Task: estimate the PBEsol+D3 result for Cu₂Al (C2/m) (on the lattice of Ag2Al).
Answer: density of states within about 0.2 eV of the Fermi level 0.344 states/eV per atom

Task: estimate the r2SCAN result for AgLaY (Cmcm) (on the lattice of MgLaY).
Answer: density of states within about 0.2 eV of the Fermi level 1.179 states/eV per atom

Task: estimate the TASK result for Ca₂HfZrSbP₃ (Pm) (+1% biaxial strain in the (001) plane).
Answer: density of states within about 0.2 eV of the Fermi level 0.085 states/eV per atom

Task: estimate the r2SCAN-L result for Pd₃Zn (Pm3̄m) (+1.5% biaxial strain in the (001) plane, other dimensions held).
Answer: density of states within about 0.2 eV of the Fermi level 1.101 states/eV per atom, mean Fermi velocity 3.366 10⁵ m/s, energy relative to the unstrained cell 6.091 meV/atom and mean in-plane stress, positive in tension 4.364 GPa

Q: What does N12 give for SrZnInSi₂ (Imm2)?
A: The density of states within about 0.2 eV of the Fermi level is 0.237 states/eV per atom.

Task: estimate the PBEsol result for Hf₂GaO (P6₃/mmc).
Answer: density of states within about 0.2 eV of the Fermi level 0.624 states/eV per atom, shear modulus (Hill average) 77.96 GPa, Young's modulus (Hill average) 201.8 GPa, elastic constant C11 262.5 GPa, elastic constant C12 91.15 GPa and elastic constant C13 132.8 GPa

Q: What does HSE03 give for L11 PtCu (+4.5% biaxial strain in the (11-20) plane)?
A: The density of states within about 0.2 eV of the Fermi level is 0.341 states/eV per atom, the mean Fermi velocity is 9.769 10⁵ m/s, the energy relative to the unstrained cell is 59.50 meV/atom and the mean in-plane stress, positive in tension is 14.29 GPa.

Task: estimate the TPSS result for Ta₂NbRe (Fm3̄m).
Answer: density of states within about 0.2 eV of the Fermi level 0.757 states/eV per atom and mean Fermi velocity 6.220 10⁵ m/s